r2SCAN+U+rVV10 with the gap of HSE06, with independent particles gives InCrB$_2$O$_6$ [R$\bar{3}$, #148] a film's extinction coefficient k at 248 nm of 0.01 and a film's refractive index n at 248 nm of 2.15. r2SCAN, with independent particles gives Pt$_2$GdO$_4$ [I4$_1$/a, #88] a film's extinction coefficient k at 248 nm of 0.83 and a film's refractive index n at 248 nm of 2.13. r2SCAN, with independent particles predicts that Fe$_3$B$_2$ [P4/mbm, #127] has a film's extinction coefficient k at 248 nm of 2.05 and a film's refractive index n at 248 nm of 2.02. r2SCAN+rVV10, with independent particles gives CuAsSe [Pnma, #62] a film's extinction coefficient k at 248 nm of 1.28 and a film's refractive index n at 248 nm of 2.24. r2SCAN, with independent particles gives Ti$_2$ON [P4/mmm, #123] a film's extinction coefficient k at 248 nm of 0.73 and a film's refractive index n at 248 nm of 2.06.